Calculated properties

Compound & System & Functional & Remark & Result \\
\hline
TiN(111), with a full layer of F in the places of the next N & reaction F* + MoO2Cl2 → MoO2FCl2* (bound by one of its O in the place of that F), 0.93 nm² cell, gas at 10 Pa & transition-state theory on optB88-vdW//r2SCAN+rVV10 & r2SCAN+rVV10 missed its lab check on sticking probabilities; a higher saddle may lie on the way; other bonds change too; the saddle may be that of another motion & log10 of the reverse rate constant in s⁻¹ (250 °C) 3.6 \\
non-crystalline SiO$_{2}$ with 4.1 surface OH groups per square nanometer & reaction O-H* + Y(MeCp)3 → O-Y(MeCp)2* + MeCpH (Y(MeCp)3 = tris(methylcyclopentadienyl)yttrium) at a full inhibitor layer of (dimethylamino)trimethylsilane (bound by SiMe3(NMe2) + H* → SiC3H9* + C2H7N; 2.8 per nm²), less one molecule per cell,, A = 1.45 nm² per cell & r2SCAN+rVV10 & one patch of a glass that a learned potential made; the slab has a lower form & reacting H-C distance at the transition state 1.39 Å; reacting Y-O distance at the transition state 2.40 Å; reacting O-H distance at the transition state 1.25 Å; reacting Y-C distance at the transition state (shortest of 5) 2.73 Å; reacting Y-C distance at the transition state (longest of 5) 3.74 Å \\
bare W(110) & H2O adsorbed on a full inhibitor layer of (diethylamino)trimethylsilane (bound by SiMe3(NEt2) → SiC7H18N* + ½ H2; 2.0 per nm²), 1.48 nm² cell, gas at 10 Pa & transition-state theory on rev-vdW-DF2//r2SCAN+rVV10 & r2SCAN+rVV10 missed its lab check on layers' densities and losses & log10 of the equilibrium fractional coverage by the intact molecule, ignoring reactions (250 °C) -9.8 \\
Ru (10$\bar{1}$0), bare & reaction [C5H14NSi]* + Hf(NMe2)4 → NMe2* + [C5H14NSi]Hf(NMe2)3* (Hf(NMe2)4 = tetrakis(dimethylamido)hafnium) at a full inhibitor layer of (dimethylamino)trimethylsilane (bound by SiMe3(NMe2) → SiC5H14N* + ½ H2; 2.2 per nm²), A = 0.92 nm² per cell & optB88-vdW//r2SCAN+rVV10 & not checked against measurements; a structure isn't fully relaxed; crowded by its periodic images; from a constrained structure, not a true saddle; its electronic state is in doubt; r2SCAN+rVV10's magnetism here may be an artefact & activation barrier (from the adsorbed state) 3.46 eV \\
distorted cubic TaN(100), bare & reaction hexyne → C6H9* + H* (by C-H scission, with the H going to the surface's N; hexyne = 3-hexyne), A = 1.54 nm², P = 10 Pa & transition-state theory on rev-vdW-DF2//r2SCAN+rVV10 & this method missed its lab check on sticking probabilities; a structure isn't fully relaxed; its electronic state is in doubt; other bonds change too; the ideal slab's distortion is peculiar to this cell; the product can fall back, so it assumes a further step that takes 1 s; with estimated vibrations & log10 of the net rate per site in s⁻¹, ignoring competing reactions (150 °C) -3.9; log10 of the net rate per site in s⁻¹, ignoring competing reactions (250 °C) -3.2; log10 of the net rate per site in s⁻¹, ignoring competing reactions (350 °C) -2.9; log10 of the net rate per site in s⁻¹, ignoring competing reactions (450 °C) -2.9 \\
a-HfO$_{2}$ with 6.7 F/nm² & reaction HfCl4 → HfCl3* + Cl*, A = 1.19 nm² per cell & r2SCAN+rVV10 & an unconfirmed saddle; one patch of a glass that a learned potential made; the saddle may be that of another motion; the slab has a lower form & Hf-F distance at the transition state (a bond that the reaction forms) 2.10 Å; Cl-Hf distance at the transition state (a bond that the reaction forms) 2.73 Å; Hf-Cl distance at the transition state (a bond that the reaction breaks) 2.63 Å; lower bound on the transition state's imaginary frequency 23 cm-1 \\
Cu (111), bare & hydridodimethylaluminium adsorbed on a full inhibitor layer of aniline (bound by aniline → C6H6N* + ½ H2; 5.4 per nm²), less one molecule per cell,, A = 1.48 nm², P = 10 Pa & transition-state theory on rev-vdW-DF2//r2SCAN+rVV10 & not checked against measurements; with estimated vibrations & log10 of the equilibrium fractional coverage by the intact molecule, ignoring reactions (250 °C) -7.6 \\
hydroxylated monoclinic ZrO2(-111), with 4.5 bridging OH per nm² & reaction Zr(NMe2)4 → Zr(NMe2)3* + NMe2* (Zr(NMe2)4 = tetrakis(dimethylamido)zirconium) at a full inhibitor layer of butanethiol (bound by BuSH + OH* → C4H9S* + H2O; 3.0 per nm²), less one molecule per cell,, 1.33 nm² cell, gas at 10 Pa & transition-state theory on r2SCAN+rVV10 & not checked against measurements; a lower path may exist; from a constrained structure, not a true saddle; the rate leaves out the wait in a deeper state, so may be far too fast; the top may be a constrained point on the way into the layer; the top of the way in, as none of the reaction's own was located; with estimated vibrations & log10 of the prefactor of the reaction from the adsorbed state in s⁻¹ (250 °C) 13.5; log10 of the rate constant of the reaction from the adsorbed state in s⁻¹ (250 °C) 5.9 \\
hydroxylated (0001) surface of wurtzite ZnO with 5.6 bridging OH groups per nm² & reaction Ru(EtCp)2 → Ru(EtCp)* + EtCp* (Ru(EtCp)2 = bis(ethylcyclopentadienyl)ruthenium) at a full inhibitor layer of butanethiol (bound by BuSH + OH* → C4H9S* + H2O; 5.5 per nm²), A = 1.44 nm² per cell & r2SCAN+rVV10 & not checked against measurements; from a constrained structure, not a true saddle; the polar slab has an unscreened field & transition-state energy (relative to the separated reactants) 9.49 eV; activation barrier (from the adsorbed state) 9.98 eV; shift of the transition-state energy by the inhibitor (inhibited less uninhibited surface, each at its best site) 9.06 eV \\
bare Ir(111) & inhibitor layer of butanethiol (bound by BuSH → C4H9S* + ½ H2), 1.59 nm² cell & r2SCAN+rVV10 & this method missed its lab check on layers' densities and losses & saturation coverage (until sites run out or further molecules gain over 1.9 eV less than the first) 5.7 molecules per nm² \\
a-Si$_{3}$N$_{4}$ with an areal density of 4.3 per nm² for NH$_{2}$ and 4.3 per nm² for NH & reaction [C8H17O3P]H* + HfCp(NMe2)3 → [C8H17O3P]Hf(C5H5)(NMe2)2* + HNMe2 (HfCp(NMe2)3 = (cyclopentadienyl)tris(dimethylamido)hafnium) at a full inhibitor layer of octylphosphonic acid (bound by OctPO3H2 + NH2* → PC8H18O3* + NH3; 4.3 per nm²), A = 1.16 nm², P = 10 Pa & transition-state theory on HSE06-D3(BJ)//r2SCAN+rVV10 & not checked against measurements; from a constrained structure, not a true saddle; its edge-sharing tetrahedra may be unusually reactive; one patch of a glass that a learned potential made; the final products' energy is unknown; the slab has a lower form; with estimated vibrations & log10 of the net rate per site in s⁻¹, ignoring competing reactions (150 °C) -66.7; log10 of the net rate per site in s⁻¹, ignoring competing reactions (250 °C) -54.8; log10 of the net rate per site in s⁻¹, ignoring competing reactions (350 °C) -46.6 \\
wurtzite CoO(0001) with 5.7 bridging OH per nm² (a model of cobalt's native oxide), carrying the product of Ru(dmbd)(CO)3 → Ru(dmbd)(CO)2* + CO & reaction Ru(dmbd)(CO)2* + H2 → Ru(dmbd)(CO)2(H2) (which leaves the surface), A = 1.40 nm², P = 10 Pa & transition-state theory on r2SCAN+rVV10 & not checked against measurements; other bonds change too & log10 of the reverse rate constant in s⁻¹ (250 °C) 5.0; Arrhenius activation energy of desorption of the gaseous product (250 °C) 1.32 eV; log10 of the prefactor of desorption of the gaseous product in s⁻¹ (250 °C) 18.1; log10 of the rate constant of desorption of the gaseous product in s⁻¹ (250 °C) 5.4 \\
2×1 reconstruction of the Si$_{0.5}$Ge$_{0.5}$ (100) surface terminated with one hydrogen per dimerized atom & bis(ethylcyclopentadienyl)ruthenium adsorbed, A = 1.22 nm², P = 10 Pa & transition-state theory on HSE06-D3(BJ)//r2SCAN+rVV10 & not checked against measurements; one random arrangement of the alloy & log10 of the equilibrium fractional coverage by the intact molecule, ignoring reactions (250 °C) -6.2 \\
amorphous WO3 with 4.1 OH per nm² (a model of tungsten's native oxide), carrying the product of O-H* + Mo(cht)(CO)3 → O-Mo(CO)3(cht·H)* & reaction Mo(CO)3(cht·H)* + H2 → MoH(CO)3(cht·H)* + H* (with that H on an atom that held the fragment), A = 1.46 nm², P = 10 Pa & transition-state theory on optB88-vdW//r2SCAN+rVV10 & not checked against measurements; a by-product's leaving isn't counted; a lower path may exist; a product has no bond to the surface, and might desorb; an unconfirmed saddle; one patch of a glass that a learned potential made; other bonds change too; the precursor's own reaction is doubtful; the product can fall back, so it assumes a further step that takes 1 s; with estimated vibrations & log10 of the net rate per site in s⁻¹, ignoring competing reactions (150 °C) -14.2; log10 of the net rate per site in s⁻¹, ignoring competing reactions (250 °C) -13.7; log10 of the net rate per site in s⁻¹, ignoring competing reactions (350 °C) -13.4; log10 of the net rate per site in s⁻¹, ignoring competing reactions (450 °C) -13.2 \\
bare Pt(111) & reaction MoO2Cl2 → MoO2Cl* + Cl* at a full inhibitor layer of butylphosphonic acid (bound by BuPO3H2 → PC4H10O3* + ½ H2; 4.8 per nm²), 1.67 nm² cell & rev-vdW-DF2//r2SCAN+rVV10 & not checked against measurements; from a constrained structure, not a true saddle; the top may be a constrained point on the way into the layer & transition-state energy (relative to the separated reactants) 1.12 eV; shift of the transition-state energy by the inhibitor (inhibited less uninhibited surface, each at its best site) 2.21 eV \\
2×1 reconstruction of Si(100) with one OH and one H coadsorbed on each dimer and OH at the same end of every dimer in a row & reaction O-H* + Ru(tmm)(CO)3 → O-Ru(CO)3(tmm·H)* (Ru(tmm)(CO)3 = tricarbonyl(trimethylenemethane)ruthenium), A = 1.18 nm², P = 10 Pa & transition-state theory on optB88-vdW//r2SCAN+rVV10 & r2SCAN+rVV10 missed its lab check on sticking probabilities; the product can fall back, so it assumes a further step that takes 1 s & log10 of the net rate per site in s⁻¹, ignoring competing reactions (150 °C) -6.5; log10 of the net rate per site in s⁻¹, ignoring competing reactions (250 °C) -7.9; log10 of the net rate per site in s⁻¹, ignoring competing reactions (350 °C) -8.9; log10 of the net rate per site in s⁻¹, ignoring competing reactions (450 °C) -9.5 \\
Mo native oxide, modeled as a-MoO$_{3}$ with 4.1 OH/nm² & reaction O-H* + Ru(EtCp)(dmpd) → O-Ru(dmpd)* + EtCpH (Ru(EtCp)(dmpd) = (2,4-dimethylpentadienyl)(ethylcyclopentadienyl)ruthenium), A = 1.46 nm² per cell & r2SCAN+rVV10 & not checked against measurements; one patch of a glass that a learned potential made & reaction energy (from the separated reactants to the adsorbed products) -0.86 eV; reaction energy (from the separated reactants to the separated products) 0.18 eV; desorption energy of the gaseous product 1.04 eV \\
clean TiC(100) surface & reaction HfCp(NMe2)3 → C11H22HfN3* + H* (by C-H scission; HfCp(NMe2)3 = (cyclopentadienyl)tris(dimethylamido)hafnium), A = 1.21 nm² per cell & optB88-vdW//r2SCAN+rVV10 & not checked against measurements & reaction energy (from the separated reactants to the adsorbed products) -1.19 eV \\
disordered RuO2 layer on Ru(0001), with 3.8 OH per nm² (a model of ruthenium's native oxide) & reaction C4H9S* + H2 → BuSH + H* at a full inhibitor layer of butanethiol (bound by BuSH + OH* → C4H9S* + H2O; 3.8 per nm²), 1.57 nm² cell & optB88-vdW//r2SCAN+rVV10 & r2SCAN+rVV10 missed its lab check on layers' densities and losses; its electronic state is in doubt; one patch of a glass that a learned potential made & reaction energy (from the separated reactants to the separated products, with the surface annealed) 1.49 eV \\
bare Ta(110) & reaction SiMe3(NMe2) → SiMe3* + NMe2* (SiMe3(NMe2) = (dimethylamino)trimethylsilane), 1.23 nm² cell & RPBE//r2SCAN+rVV10 & not checked against measurements & reaction energy (from the separated reactants to the adsorbed products) -0.34 eV \\
amorphous Al2O3 with 7.2 OH per nm², carrying the product of O-H* + RuCp2 → O-Ru(C5H5)* + CpH & H2 adsorbed, 1.11 nm² cell, gas at 10 Pa & transition-state theory on optB88-vdW//r2SCAN+rVV10 & not checked against measurements; a bond of the adsorbed molecule is much longer than in the gas; one patch of a glass that a learned potential made; the slab has a lower form & log10 of the equilibrium fractional coverage by the intact molecule, ignoring reactions (250 °C) -10.2 \\